First-principles data

Crystal & System & Functional & Remark & out-of-plane IR intensity per cell [km/mol] \\
\hline
OH-terminated α-Al2O3(0001) with 15.3 bridging OH nm⁻² & band of the C-H stretch of CH bonded to two C (5 modes per cell) at the reacting site after the step O-H* + SiPh(OMe)3 → O-SiPh(OMe)2* + MeOH, in-plane cell area of 1.4 nm² & GGA-PBEsol & not checked against measurements; the product may have lower forms & 3.5 \\